compound & symmetry & case & theory & result & experiment \\
\hline
Pt3PdSi4 & Pm & neutral Pt vacancy (site 1 of 3), 32-atom cell, from the pure elements & PBEsol & formation energy 1.8 eV & - \\
BaPtSb$_{3}$ (barium platinum antimonide) & Fmm2, No. 42 & - & PBE & DOS within ~0.4 eV of E$_{F}$ 0.489 states/eV per atom & - \\
In4N3P & P-43m & - & PBEsol & calculated highest occupied to lowest unoccupied eigenvalue gap 0.000 eV & - \\
hP12-WB$_{2}$ & P6$_{3}$/mmc, No. 194 & neutral oxygen at an interstitial site (O$_{i}$), boron-rich, 48 atoms/cell & PBE & formation energy 2.0 eV & - \\
SiO$_{2}$ (010) & Pna2$_{1}$, No. 33 & d$_{slab}$ = 14.1 Å & HSE06@PBE & calculated VBM–CBM gap 5.7 eV & bulk SiO2 (amorphous, fused silica): band gap = 9.0 eV (298 K) \\
NbW$_{2}$MoSe$_{8}$ (niobium tungsten molybdenum selenide) & Pmm2, No. 25 & neutral molybdenum-on-tungsten antisite (Mo$_{W}$) (site 1 of 2), 24-atom host supercell, chemical potentials taken from the elemental phases & PBE+D3(BJ) & formation energy -0.4 eV & - \\
In3Al2N2As3 & Cm & - & LDA & formation enthalpy -0.4 eV/atom & - \\
CsCl-type LaHg & Pm-3m & (110) surface, 11.1 Å film & r2SCAN & electron work function 3.0 eV & - \\